First-principles data

Q: What does PBEsol on HSE06 geometries give for an N vacancy (charge -1; 4.4 Å into the GaN from the interface; nearest its centre are Ga at 1.8 Å, Ga at 1.8 Å and Ga at 1.8 Å) in a stack of SiO2 on (1-100)-oriented GaN (remark: atoms' shifts narrowly missed their lab check; one small model of the interface)?
A: The mean initial-state Ga 2p core-level shift (CLS) in binding energy due to the defect for 2 atoms at 1.8 Å from its centre (lower in value of 2 inequivalent sets there) is -0.40 eV, the initial-state ΔBE(Ga 2p) due to the defect (single atom, higher ΔBE of 2 site types 1.8 Å from defect center) is -0.34 eV, the defect-induced Ga 2p core-level binding-energy shift without final-state effects, for an individual atom 1.9 Å from the defect centre is -0.39 eV, the defect-induced N 1s core-level binding-energy shift without final-state effects, for an individual atom 2.9 Å from the defect centre is -0.27 eV, the average initial-state N 1s BE shift due to the defect for 2 atoms 3.0 Å from its center is -0.27 eV and the average initial-state N 1s BE shift due to the defect for 2 atoms 3.1 Å from its center is -0.36 eV.